Compound; System; Method; Remark; Distance from the attacked P to the leaving O [Å]; Distance from the attacked P to the molecule's Br [Å]; Distance from the molecule's Br to the transferred H [Å]; Distance from the leaving O to the transferred H [Å]
borophosphosilicate glass with three B and two P to 14 Si (modelled as Si28B6P4O75); reaction P-O + HBr → P-Br + H-O of one molecule with one P-O bond, at one 1.56 Å bond picked as typical, with the attacked P bonded to 4 O, and the leaving O to 1 P and 1 Si at an angle of 138° to the bond, in the product; r²SCAN+rVV10; the glass is a bond-switching model; 3.24; 2.14; 3.20; 0.97